We ran HSE06 on the (10-11) surface of Co4Pd (R-3m) (8.8 Å film) (remark: doubtful: it includes the strain energy of another functional's geometry) and found that its surface formation energy is 1.49 J m-2.
We ran r²SCAN on L21 HfNi<sub>2</sub>Sn (110) (8.8 Å film) and found that its surface formation energy is 1.60 J m-2.
When CoMoTiV (110) (F-43m) (4.2 Å film) is calculated with LDA (remark: doubtful: it includes the strain energy of another functional's geometry), the surface formation energy is 2.74 J m-2.
We ran PET-OMat-S (machine-learned potential) on F<sub>6</sub>GaNi (10-10) (R-3) (7.1 Å film) and found that its surface formation energy is 0.58 J m-2.